At the HSE06 level, the neutral In_i defect in Y6PdIn2 in No. 189 (simulation box of 27 atoms) shows an electronic density of states near the Fermi level (within about 0.4 eV) of 0.726 states/eV per atom. At the vdW-DF2 level, the Ta_Zr defect in Zr2In9 in No. 164 (1/6 substitution) shows an electronic density of states near the Fermi level (within about 0.4 eV) of 0.446 states/eV per atom. According to r²SCAN, Mg substituting for Sc in ScCu5 in F-43m (12.5% Mg) has an electronic density of states near the Fermi level (within about 0.4 eV) of 0.507 states/eV per atom. According to PBEsol, TaIr2Cu in I4/mmm has an electronic density of states near the Fermi level (within about 0.4 eV) of 0.575 states/eV per atom. At the LDA level, the Pt_Ag defect (site 1 of 3) in Ba2Ag4Zn3Ga in No. 21 (1/12 substitution) shows an electronic density of states near the Fermi level (within about 0.4 eV) of 0.483 states/eV per atom. According to HSE06, the neutral Vac_Y defect in Y2Pt2In3 in No. 12 (simulation box of 28 atoms) has an electronic density of states near the Fermi level (within about 0.4 eV) of 0.471 states/eV per atom. At the HSE06 level, the Zn_Al defect in CoNi3Al4 in No. 65 (6.25% Zn doping) shows an electronic density of states near the Fermi level (within about 0.4 eV) of 0.225 states/eV per atom, a degree of spin polarisation around EF of 0.94 % and a maximum site-projected spin moment of 1.462 μB. At the r2SCAN+rVV10 level, Zr5FePt2 in No. 55 shows an electronic density of states near the Fermi level (within about 0.4 eV) of 0.854 states/eV per atom. At the r²SCAN level, the neutral B_As defect (site 2 of 2) in B3N2As in No. 156 (simulation box of 48 atoms) shows an electronic density of states near the Fermi level (within about 0.4 eV) of 0.044 states/eV per atom. At the r2SCAN+rVV10 level, the neutral Vac_Hf defect (site 3 of 3) in Hf5TiC6 in No. 123 (simulation box of 48 atoms) shows an electronic density of states near the Fermi level (within about 0.4 eV) of 0.190 states/eV per atom. At the r2SCAN+SOC level, the Pt_Ge defect in β-MoGe2 (1/18 substitution) shows an electronic density of states near the Fermi level (within about 0.4 eV) of 0.372 states/eV per atom. According to HSE06, the Li_Zn defect in ScHfRhZn in No. 99 (1/8 substitution) (remark: doubtful: the cells may differ in a second way, such as a distortion that only some of them made, so their differences needn't come from the stated change) has an electronic density of states near the Fermi level (within about 0.4 eV) of 0.494 states/eV per atom.